Simulation summary

Crystal, Symmetry, Case, Functional, Result
orthorhombic Cu2CdSiTe2Se2, #42, -, "AMSET without the carriers' screening of phonons (r2SCAN's bands fitted to HSE06's, with spin-orbit coupling)", "polar optical phonon (POP) fraction of intrinsic hole scattering at 300 K 97 %; best-to-worst-axis S²σ ratio at 300 K from AMSET, at the hole concentration that maximises the best-axis S²σ 2.6; maximum p-type power factor along the best axis at 300 K from AMSET 11.0 μW/(cm K²); AMSET-predicted p-type electrical conductivity at a carrier density of 10¹⁹ cm⁻³ and T = 300 K 106 S/cm; μh (p = 10¹⁹ cm⁻³, 300 K, AMSET) 66 cm2/V·s"
CuBe2GaTe4, I-42m, -, "AMSET without the carriers' screening of phonons (r2SCAN's bands fitted to HSE06's, with spin-orbit coupling)", "polar optical phonon (POP) fraction of intrinsic hole scattering at 300 K 93 %; best-to-worst-axis S²σ ratio at 300 K from AMSET, at the hole concentration that maximises the best-axis S²σ 1.0; maximum p-type power factor along the best axis at 300 K from AMSET 12.3 μW/(cm K²); AMSET-predicted p-type electrical conductivity at a carrier density of 10¹⁹ cm⁻³ and T = 300 K 185 S/cm; μh (p = 10¹⁹ cm⁻³, 300 K, AMSET) 116 cm2/V·s"
tetragonal CuZn2GaTe4, #121, -, "AMSET without the carriers' screening of phonons (r2SCAN's bands fitted to HSE06's, with spin-orbit coupling)", "polar optical phonon (POP) fraction of intrinsic hole scattering at 300 K 94 %; best-to-worst-axis S²σ ratio at 300 K from AMSET, at the hole concentration that maximises the best-axis S²σ 1.0; maximum p-type power factor along the best axis at 300 K from AMSET 11.7 μW/(cm K²); AMSET-predicted p-type electrical conductivity at a carrier density of 10¹⁹ cm⁻³ and T = 300 K 139 S/cm; μh (p = 10¹⁹ cm⁻³, 300 K, AMSET) 87 cm2/V·s"
B3 BeS, -, "temperature: 300, carriers: holes, doping: 19", r2SCAN, polar optical phonon (POP) fraction of intrinsic hole scattering at 300 K 62 %; polar optical phonon scattering rate of holes in the pure crystal at 300 K 10.1 per ps; DP constant for holes 2.2 eV; electronic relative permittivity εel provided to AMSET 4.9; AMSET input static dielectric constant ε0 7.1; ħω_po 83 meV
chalcopyrite CuGaTe2, I-42d, -, "AMSET without the carriers' screening of phonons (r2SCAN's bands fitted to HSE06's, with spin-orbit coupling)", "polar optical phonon (POP) fraction of intrinsic hole scattering at 300 K 91 %; best-to-worst-axis S²σ ratio at 300 K from AMSET, at the hole concentration that maximises the best-axis S²σ 1.0; maximum p-type power factor along the best axis at 300 K from AMSET 16.4 μW/(cm K²); AMSET-predicted p-type electrical conductivity at a carrier density of 10¹⁹ cm⁻³ and T = 300 K 229 S/cm; μh (p = 10¹⁹ cm⁻³, 300 K, AMSET) 143 cm2/V·s"
tetragonal Ag2CdSiSe4, #121, -, "AMSET without the carriers' screening of phonons (r2SCAN's bands fitted to HSE06's, with spin-orbit coupling)", "polar optical phonon (POP) fraction of intrinsic hole scattering at 300 K 89 %; best-to-worst-axis S²σ ratio at 300 K from AMSET, at the hole concentration that maximises the best-axis S²σ 3.0; maximum p-type power factor along the best axis at 300 K from AMSET 10.9 μW/(cm K²); AMSET-predicted p-type electrical conductivity at a carrier density of 10¹⁹ cm⁻³ and T = 300 K 24 S/cm; μh (p = 10¹⁹ cm⁻³, 300 K, AMSET) 15 cm2/V·s"
HgZn2Te3, Cc, -, "AMSET without the carriers' screening of phonons (r2SCAN's bands fitted to HSE06's, with spin-orbit coupling)", "polar optical phonon (POP) fraction of intrinsic hole scattering at 300 K 96 %; best-to-worst-axis S²σ ratio at 300 K from AMSET, at the hole concentration that maximises the best-axis S²σ 1.0; maximum p-type power factor along the best axis at 300 K from AMSET 8.2 μW/(cm K²); AMSET-predicted p-type electrical conductivity at a carrier density of 10¹⁹ cm⁻³ and T = 300 K 84 S/cm; μh (p = 10¹⁹ cm⁻³, 300 K, AMSET) 52 cm2/V·s"
tetragonal AgMg2InTe4, #121, -, "AMSET without the carriers' screening of phonons (r2SCAN's bands fitted to HSE06's, with spin-orbit coupling)", "polar optical phonon (POP) fraction of intrinsic hole scattering at 300 K 92 %; best-to-worst-axis S²σ ratio at 300 K from AMSET, at the hole concentration that maximises the best-axis S²σ 1.1; maximum p-type power factor along the best axis at 300 K from AMSET 8.2 μW/(cm K²); AMSET-predicted p-type electrical conductivity at a carrier density of 10¹⁹ cm⁻³ and T = 300 K 50 S/cm; μh (p = 10¹⁹ cm⁻³, 300 K, AMSET) 31 cm2/V·s"
K2TeSe3, P21/c, -, "AMSET without the carriers' screening of phonons (r2SCAN's bands fitted to HSE06's, with spin-orbit coupling)", "polar optical phonon (POP) fraction of intrinsic hole scattering at 300 K 98 %; best-to-worst-axis S²σ ratio at 300 K from AMSET, at the hole concentration that maximises the best-axis S²σ 1.2; maximum p-type power factor along the best axis at 300 K from AMSET 0.4 μW/(cm K²); AMSET-predicted p-type electrical conductivity at a carrier density of 10¹⁹ cm⁻³ and T = 300 K 1 S/cm; μh (p = 10¹⁹ cm⁻³, 300 K, AMSET) 1 cm2/V·s"
cubic Mg2Ge, -, -, "AMSET without the carriers' screening of phonons (r2SCAN's bands fitted to HSE06's, with spin-orbit coupling)", "polar optical phonon (POP) fraction of intrinsic hole scattering at 300 K 93 %; best-to-worst-axis S²σ ratio at 300 K from AMSET, at the hole concentration that maximises the best-axis S²σ 1.0; maximum p-type power factor along the best axis at 300 K from AMSET 23.3 μW/(cm K²); AMSET-predicted p-type electrical conductivity at a carrier density of 10¹⁹ cm⁻³ and T = 300 K 144 S/cm; μh (p = 10¹⁹ cm⁻³, 300 K, AMSET) 90 cm2/V·s"
orthorhombic Ta2Pt3Se8, #55, -, "AMSET without the carriers' screening of phonons (r2SCAN's bands fitted to HSE06's, with spin-orbit coupling)", "polar optical phonon (POP) fraction of intrinsic hole scattering at 300 K 91 %; best-to-worst-axis S²σ ratio at 300 K from AMSET, at the hole concentration that maximises the best-axis S²σ 1.5; maximum p-type power factor along the best axis at 300 K from AMSET 9.1 μW/(cm K²); AMSET-predicted p-type electrical conductivity at a carrier density of 10¹⁹ cm⁻³ and T = 300 K 31 S/cm; μh (p = 10¹⁹ cm⁻³, 300 K, AMSET) 19 cm2/V·s"
orthorhombic NaInSn2, #19, "temperature: 300, carriers: holes, doping: 19", r2SCAN, polar optical phonon (POP) fraction of intrinsic hole scattering at 300 K 88 %; polar optical phonon scattering rate of holes in the pure crystal at 300 K 16.8 per ps; DP constant for holes 1.5 eV; electronic relative permittivity εel provided to AMSET 21.1
CsTeSe3, P21/c, -, "AMSET without the carriers' screening of phonons (r2SCAN's bands fitted to HSE06's, with spin-orbit coupling)", "polar optical phonon (POP) fraction of intrinsic hole scattering at 300 K 99 %; best-to-worst-axis S²σ ratio at 300 K from AMSET, at the hole concentration that maximises the best-axis S²σ 8.0; maximum p-type power factor along the best axis at 300 K from AMSET 6.2 μW/(cm K²); AMSET-predicted p-type electrical conductivity at a carrier density of 10¹⁹ cm⁻³ and T = 300 K 52 S/cm; μh (p = 10¹⁹ cm⁻³, 300 K, AMSET) 32 cm2/V·s"